First-principles data

GaAs(110) (bare), band of the antisymmetric Mo-O stretch of O bonded to Ga and Mo (one mode per cell) at the reacting site after the step MoO2Cl2 → MoO2Cl* + Cl*, 1.4 nm² supercell / PBEsol (remark: not checked against measurements; the product may have lower forms) / I_IR per cell (E ⊥ surface) 0.0 km/mol
SiO2(101) (α-cristobalite, 4.9 single silanols/nm²), band of the O-H stretch of weakly hydrogen-bonded OH bonded to Si (the higher in wavenumber of 2 such; 2 modes per cell) at the reacting site before the step Zr-O-H* + HfCl4 → Zr-O-HfCl3* + HCl (earlier: ZrCl4 binds at O-H and loses Cl as HCl, then H2O replaces the grafted group's Cl with OH, releasing HCl (three times)), 1.6 nm² supercell / r²SCAN+rVV10 (remark: not checked against measurements) / I_IR per cell (E ⊥ surface) 17 km/mol
bare Mo(110), band of the bend of CH bonded to two C and two Mo (mixed with the C-C stretch of CH bonded to two C and two Mo; the 6th highest in wavenumber of 7 such; 4 modes per cell) at the reacting site before the step C5H5* → C5H4* + H* (earlier: Cp is adsorbed alone), 1.1 nm² cell / PBEsol (remark: not checked against measurements) / I_IR per cell (E ⊥ surface) 1.1 km/mol
Si(110) with adsorbed H covering the rest of the surface, band of the symmetric C-H stretch of CH3 bonded to Si (mixed with the symmetric C-H stretch of CH3 bonded to Ga; one mode per cell) at the reacting site after the step Ga(CH3)3(g) → Ga(CH3)2* + CH3* (at two bonded surface atoms (bare Si and bare Si)), 1.3 nm² supercell / rev-vdW-DF2 (remark: not checked against measurements; the product may have lower forms) / I_IR per cell (E ⊥ surface) 3.4 km/mol
(0001)-oriented α-Al2O3 with a hydroxylated surface (15.3 bridging OH sites/nm²), band of the umbrella of CH3 bonded to Si (2 modes per cell) at the reacting site before the step O-H* + O-SiMe2(NMe2)* → (O)2SiMe2* + HNMe2 (earlier: SiMe2(NMe2)2 binds at O-H and loses NMe2 as HNMe2), 1.4 nm² supercell / PBEsol (remark: not checked against measurements) / I_IR per cell (E ⊥ surface) 19 km/mol
bare GaN(10-10), band of the antisymmetric C-H stretch of CH3 bonded to Si (the 3rd highest in wavenumber of 3 such; 2 modes per cell) at the reacting site after the step SiMe3(NMe2) → SiMe3* + NMe2*, 1.0 nm² cell / PBEsol (remark: not checked against measurements; the product may have lower forms) / I_IR per cell (E ⊥ surface) 2.4 km/mol
Ir(111)-(2×2)-O (fcc hollow, 1/4 ML), band of the symmetric Ir-O stretch of OH bonded to two Ir (one mode per cell) at the reacting site after the step RuCp2 → C10H9Ru* + H* (RuCp2 dissociates at a C-H bond of a ring), 1.0 nm² supercell / PBEsol (remark: not checked against measurements; the product may have lower forms) / I_IR per cell (E ⊥ surface) 2.4 km/mol
NH2/NH-terminated β-Si3N4(0001) (6.0 NH2 nm⁻², 6.0 NH nm⁻²), band of the twist of NH2 bonded to Hf and Si (mixed with the wag of NH2 bonded to Hf and Si; the higher in wavenumber of 2 such; one mode per cell) at the reacting site after the step N-HfCl2(NH2)* + NH3 → N-HfCl(NH2)2* + HCl (earlier: HfCl4 binds at N-H and loses Cl as HCl, then NH3 replaces the grafted group's Cl with NH2, releasing HCl), 1.5 nm² supercell / PBEsol (remark: not checked against measurements; the product may have lower forms; rough, from few k-points) / infrared band strength per cell, summed over the two in-plane axes 98 km/mol
amorphous HfO2 with 6.7 OH per nm², band of the antisymmetric C-H stretch of CH3 bonded to Si (6 modes per cell) at the reacting site after the step O-H* + SiMe3(NMe2) → O-SiMe3* + HNMe2, 1.2 nm² cell / rev-vdW-DF2 (remark: not checked against measurements; one small patch, and a learned potential made the glass; the product may have lower forms) / I_IR per cell (E ⊥ surface) 30 km/mol
TiN(100) (bare), band of the Ti-Cl stretch of Cl bonded to Ti (one mode per cell) at the reacting site after the step HfCl4 → HfCl3* + Cl*, 1.2 nm² supercell / rev-vdW-DF2 (remark: not checked against measurements; the product may have lower forms; less sure, as it couples to atoms that were held) / I_IR per cell (E ⊥ surface) 9.2 km/mol
bare Ru(0001), band of the antisymmetric Ru-O stretch of O bonded to C and three Ru (mixed with the skeletal bend at Ru bonded to O and 9 Ru; 2 modes per cell) at the reacting site before the step OMe* → O* + CH3* (earlier: OMe is adsorbed alone), 1.0 nm² cell / r²SCAN+rVV10 (remark: not checked against measurements) / I_IR per cell (E ⊥ surface) 0.0 km/mol
bare Co(0001), band of the Hf-Cl stretch of Cl bonded to Co and Hf (one mode per cell) at the reacting site after the step HfCl4 → HfCl3* + Cl*, 0.8 nm² cell / rev-vdW-DF2 (remark: not checked against measurements; the product may have lower forms) / I_IR per cell (E ⊥ surface) 2.0 km/mol
bare rhodium (111) substrate, band of the skeletal bend at CH bonded to two C and Ru (mixed with the skeletal bend at Ru bonded to five C and three Rh; bend of CH bonded to two C and Ru; the higher in wavenumber of 2 such; 2 modes per cell) at the reacting site after the step RuCp2 → Ru(C5H5)* + C5H5*, 1.0 nm² supercell / rev-vdW-DF2 (remark: not checked against measurements; the product may have lower forms) / I_IR per cell (E ⊥ surface) 0.4 km/mol
a-InGaZnO4 surface at a coverage of 6.9 OH/nm², band of the antisymmetric C-H stretch of CH3 bonded to Si (4 modes per cell) at the reacting site before the step O-H* + O-SiMe2(NMe2)* → (O)2SiMe2* + HNMe2 (earlier: SiMe2(NMe2)2 binds at O-H and loses NMe2 as HNMe2), 1.2 nm² supercell / r²SCAN+rVV10 (remark: not checked against measurements; one small patch, and a learned potential made the glass) / I_IR per cell (E ⊥ surface) 4.3 km/mol
ZrO2(001) (monoclinic, hydroxylated, 7.5 bridging OH/nm²), band of the bend of OH bonded to two Zr (the highest in wavenumber of 3 such; 2 modes per cell) at the reacting site before the step O-H* + HfCl4 → O-HfCl3* + HCl, 1.1 nm² supercell / r²SCAN+rVV10 (remark: not checked against measurements) / I_IR per cell (E ⊥ surface) 4.0 km/mol
zinc-blende ZnS(110), with one H2S for each top Zn, a third of them split into SH and H, band of the S-H stretch of weakly hydrogen-bonded SH bonded to Zn (one mode per cell), 1.2 nm² cell / r²SCAN+rVV10 (remark: not checked against measurements) / I_IR per cell (E ⊥ surface) 6.3 km/mol
AlN(10-10) (bare), band of the antisymmetric Al-N stretch of N bonded to three Al and Hf (the 2nd highest in wavenumber of 3 such; one mode per cell) at the reacting site after the step Hf(NMe2)4 → Hf(NMe2)3* + NMe2*, 0.9 nm² supercell / HSE06-D3(BJ) (remark: not checked against measurements; this method's intensities are noisy here, and weak ones by twofold or more; the product may have lower forms) / I_IR per cell (E ⊥ surface) 38 km/mol
bare W(110), band of the twist of CH2 bonded to C and Ru (mixed with the rock of CH2 bonded to C and Ru; 2 modes per cell) at the reacting site after the step Ru(dmbd)(CO)3 → Ru(dmbd)(CO)2* + CO* (dmbd = 2,3-dimethylbutadiene), 1.1 nm² cell / r²SCAN+rVV10 (remark: not checked against measurements; the product may have lower forms) / I_IR per cell (E ⊥ surface) 2.9 km/mol